Langmuir–Hinshelwood step RuF5* + AlH3* → AlH3F* + RuF4* on Ru(0001) by rev-vdW-DF2 => Ru-F bond length in the transition state (breaking bond) 2.15 angstrom, transition-state F–Al distance for the bond being formed 3.12 angstrom, abs(ν_imag) at the TS, rigid slab 78 cm-1, Bader charge on the adsorbate in the transition state (net) -0.89 e, ZPE correction to the forward barrier -0.03 eV
the reaction RuF5* + AlCl2* → RuF4* + AlCl2F* on Al-terminated RuAl(100) by rev-vdW-DF2 => Ru-F bond length in the transition state (breaking bond) 2.72 angstrom, transition-state F–Al distance for the bond being formed 3.85 angstrom, abs(ν_imag) at the TS, rigid slab 195 cm-1, Bader charge on the adsorbate in the transition state (net) -2.97 e, ZPE correction to the forward barrier -0.03 eV